Task: estimate the HSE06 hybrid DFT result for the (100) surface of ScAuAg (P4/nmm) (7.0 Å film).
Answer: WF 3.70 eV

Q: What does GGA-PBEsol give for AuO(110) (I41/a, tetragonal) (4.8 Å thin film)?
A: The WF is 6.20 eV.

Q: What does GGA-PBEsol give for GaZnMg4(110) (P4/mmm, tetragonal) (11.5 Å thin film)?
A: The WF is 3.84 eV.

Task: estimate the HSE06 hybrid DFT result for Pt2Mg5Ba(010) (Immm, orthorhombic) (12.2 Å thin film).
Answer: WF 3.09 eV

Task: estimate the GGA-PBEsol result for GaIrTiMg(110) (F-43m, cubic) (19.7 Å thin film).
Answer: WF 4.05 eV

Q: What does HSE06 hybrid DFT give for La3NTeSe(010) (P21/m, monoclinic) (8.4 Å thin film)?
A: The WF is 2.81 eV.

Q: What does EV93 give for Ni2LaMgAs2(11-20) (P-3m1, trigonal) (8.2 Å thin film)?
A: The WF is 3.33 eV.

Q: What does r²SCAN+rVV10 give for NiIr(10-10) (R-3m, rhombohedral) (6.1 Å thin film)?
A: The WF is 5.13 eV.

Q: What does DFT-LDA give for MgCa5(110) (P4/mmm, tetragonal) (11.1 Å thin film)?
A: The WF is 2.74 eV.

Task: estimate the HISS result for the (110) surface of Mn2Zn5 (C2/c) (8.6 Å film) (remark: not the ground state).
Answer: WF 4.22 eV

Q: What does GGA-PBEsol give for Ga2CuSc2(100) (P4/mbm, tetragonal) (12.9 Å thin film)?
A: The WF is 3.41 eV.

Task: estimate the GGA-PBEsol result for In3Hf5(110) (P4/mmm, tetragonal) (8.7 Å thin film).
Answer: WF 4.03 eV

Q: What does r2SCAN meta-GGA give for Ga5RhZr3(10-10) (P-62m, hexagonal) (22.9 Å thin film)?
A: The WF is 3.59 eV.

Task: estimate the HSE12s result for a film, in (100) orientation, of MnCr5 (parent-cubic {100} orientation, thickness of about 13 Å, with replacement of the outermost chromium by molybdenum).
Answer: WF 4.71 eV

Task: estimate the GGA-PBEsol result for the (010) surface of ZrTiPt2Si2 (Pmc21) (14.9 Å film).
Answer: WF 3.95 eV

Task: estimate the GGA-PBEsol result for the (001) surface of Fe3Pt2 (I4/mmm) (9.2 Å film).
Answer: WF 4.61 eV

Q: What does HSE12s give for a (11-20) film of Sc4Pt2CuZn (about 9 Å thick ({110} on the underlying cubic axes), with Au for the outermost Cu)?
A: The WF is 3.75 eV.

Q: What does GGA-PBEsol give for PdIrHfSc(110) (F-43m, cubic) (11.5 Å thin film)?
A: The WF is 3.92 eV.

Task: estimate the r2SCAN meta-GGA result for SnPd8Pt2(001) (C2/m, monoclinic) (11.9 Å thin film).
Answer: WF 4.92 eV

Task: estimate the r2SCAN meta-GGA result for the (010) surface of NbPd2 (Immm) (5.9 Å film).
Answer: WF 4.21 eV

Task: estimate the SG4 result for a film, in (100) orientation, of WB (≈10-Å-thick layer).
Answer: WF 4.70 eV

Q: What does r2SCAN meta-GGA give for Sn3Se4(001) (C2/m, monoclinic) (18.6 Å thin film)?
A: The WF is 5.10 eV.

Q: What does r²SCAN+D3(BJ)-ATM give for a freestanding sheet of MoZrTi2Se8?
A: The WF is 5.59 eV.

Q: What does v2-sregTM give for the (001) surface of PdAsS (P213) (8.9 Å film)?
A: The WF is 5.16 eV.

Task: estimate the SG4 result for AlGaAu2Ba(100) (I-4m2, tetragonal) (4.5 Å thin film).
Answer: WF 3.18 eV

Q: What does HSE06 hybrid DFT give for PdPt8(110) (I4/mmm, tetragonal) (17.6 Å thin film)?
A: The WF is 5.75 eV.

Task: estimate the r2SCAN meta-GGA result for PdYMg(001) (Pnma, orthorhombic) (8.6 Å thin film).
Answer: WF 3.05 eV

Task: estimate the GGA-PBEsol result for a film, in (001) orientation, of NiSi (≈11 Å thick, Ni → Pt substitution at the outermost Ni sites).
Answer: WF 4.67 eV

Task: estimate the r2SCAN meta-GGA result for the (001) surface of rock-salt YS (Fm-3m) (8.2 Å film) (remark: doubtful).
Answer: WF 2.17 eV

Q: What does GGA-PBEsol give for the (101) surface of SmB2C2 (P4/mbm) (6.1 Å film)?
A: The WF is 3.14 eV.

Task: estimate the DFT-LDA result for RuLa(11-20) (P63/mmc, hexagonal) (9.7 Å thin film).
Answer: WF 3.05 eV

Task: estimate the DFT-LDA result for Sc3AsS2(10-10) (P-3m1, trigonal) (12.9 Å thin film).
Answer: WF 3.78 eV